Formula	Case	Method	Remark	E_mix (reference: TaWS4 and TaMoS4 sheets of the same type) [meV per atom]
ordered TaMo0.5W0.5S4	2D sheet	WC	doubtful: it includes the strain energy of another functional's geometry	-0.758